1. Ta3Rh5 [Cmmm], (001)-plane biaxial strain: -1.6%: r2SCAN (remark: without LO-TO splitting) highest optical phonon frequency at Γ 226 cm-1
2. Zr2Ir3Cd2 [R-3m], +1.2% uniaxial strain along [1-100]: r2SCAN lowest optical phonon frequency at Γ (imaginary shown as negative) 69.70 cm-1
3. CsLiS [P4/nmm]: PBEsol B_0 23 GPa
4. Ca2SnGeAs4 [I-4]: HSE06 theoretical lowest direct band-gap energy E_dir 1.446 eV, hole effective mass (harmonic mean over directions) 0.296 m_e